PaSO (F-43m), As substituting for S, 1 in 8 / r²SCAN+SOC / DOS within ~0.4 eV of EF 1.125 states/eV per atom
C49 HfSi2, Zr_{Hf} center, 10% Zr-doped / PBE / DOS within ~0.4 eV of EF 0.243 states/eV per atom
B2 TiFe, Co_{Fe} center, 25% Co-doped / r2SCAN / DOS within ~0.4 eV of EF 0.527 states/eV per atom / spin polarization ratio near the Fermi energy 29.13 % / total spin moment ms of the cell 1.133 μ_B / maximum spin magnetic moment on a single atom 1.198 μ_B
ordered W0.5Mo0.5N (P3m1) / PBE+U / DOS within ~0.4 eV of EF 0.345 states/eV per atom
Sc2ZnAl (Fm-3m) / PBEsol / DOS within ~0.4 eV of EF 0.629 states/eV per atom
RuIrCo (P3m1), neutral V_{Ru} center, calculated in a cell of 27 atoms / r2SCAN / DOS within ~0.4 eV of EF 1.067 states/eV per atom / spin polarization ratio near the Fermi energy -19.84 % / maximum spin magnetic moment on a single atom 1.934 μ_B
cubic Laves phase SrPd2, neutral V_{Sr} center, calculated in a cell of 24 atoms / PBEsol / DOS within ~0.4 eV of EF 0.435 states/eV per atom
CoNiSi4 (Pmmn), neutral V_{Ni} center, calculated in a cell of 24 atoms / PBE / DOS within ~0.4 eV of EF 0.257 states/eV per atom
CaNi2As2 (I4/mmm) / PBE / DOS within ~0.4 eV of EF 0.550 states/eV per atom
NiPt5GeSi5 (Pm) / r2SCAN / DOS within ~0.4 eV of EF 0.215 states/eV per atom
ordered InP0.5Sb0.5 (R3m) / LDA / DOS within ~0.4 eV of EF 0.077 states/eV per atom
TaNb2P3 (P-6m2), neutral P vacancy (next to 3 Nb and 3 Ta), 24-atom cell / vdW-DF-cx / DOS within ~0.4 eV of EF 0.406 states/eV per atom
CaMn2Si4O12 (C2) / r2SCAN / DOS within ~0.4 eV of EF 0.017 states/eV per atom / maximum spin magnetic moment on a single atom 3.289 μ_B / spin polarization ratio near the Fermi energy 100 %
rutile-type RuO2, neutral V_{Ru} center, calculated in a cell of 24 atoms / PBEsol / DOS within ~0.4 eV of EF 0.537 states/eV per atom
Si4GeC3 (P3m1) / PBEsol / DOS within ~0.4 eV of EF 0.223 states/eV per atom
MgCuAs (P4/nmm), Te substituting for As, 1 in 8 / PBEsol / DOS within ~0.4 eV of EF 0.140 states/eV per atom
LaSi (Cmcm), Zr_{La} center (15-fold site), 6.25% Zr-doped / LAK / DOS within ~0.4 eV of EF 0.639 states/eV per atom
MgAg2 (Immm), Li substituting for Mg, 1 in 9 / LDA / DOS within ~0.4 eV of EF 0.266 states/eV per atom
LiMg7 (P-6m2), Zr_{Li} center, 11.1% Zr-doped / PBEsol / DOS within ~0.4 eV of EF 0.409 states/eV per atom
VW2NbS8 (Pmm2), neutral antisite vanadium on the tungsten sublattice (site 2 of 2), calculated in a cell of 24 atoms / PBE+D3(BJ) / DOS within ~0.4 eV of EF 0.429 states/eV per atom / spin polarization ratio near the Fermi energy -10.81 % / total spin moment ms of the cell 2.67 μ_B / maximum spin magnetic moment on a single atom 0.697 μ_B
TiTaMoSi6 (P2) / PBE / DOS within ~0.4 eV of EF 0.322 states/eV per atom
ScZn12 (C2/m) / r2SCAN / DOS within ~0.4 eV of EF 0.218 states/eV per atom
Ti2CTe2 (I4/mmm), Sb_{Te} center, 1/10 substitution / rVV10 / DOS within ~0.4 eV of EF 0.731 states/eV per atom
ordered Sn0.3Ge0.7 (Cm), Sb_{Sn} center (next to 2 Ge and 2 Sn), 11.1% Sb-doped / PBE / DOS within ~0.4 eV of EF 0.126 states/eV per atom